Within r²SCAN+rVV10, tetrakis(tert-butoxo)hafnium adsorbed on a-Si₃N₄ with an areal density of 4.3 per nm² for NH₂ and 4.3 per nm² for NH (2.33 nm² periodic slab model) (remark: not checked against measurements; one patch of a glass that a learned potential made; the slab has a lower form) is found to have a ΔE_ads for the molecularly adsorbed state (negative = stable) of -1.50 eV.

Within optB88-vdW//r²SCAN+rVV10, tricarbonyl(trimethylenemethane)ruthenium adsorbed on a full inhibitor layer of trimethoxy(propyl)silane (bound by Si(nPr)(OMe)3 + H* → SiC5H13O2* + CH4O; 1.8 per nm²), less one molecule per cell, on TiN(111) ending in a complete oxygen layer at the would-be nitrogen sites, with every third O atom bonded to H (1.62 nm² periodic slab model) (remark: not checked against measurements) is found to have a ΔE_ads for the molecularly adsorbed state (negative = stable) of -0.99 eV.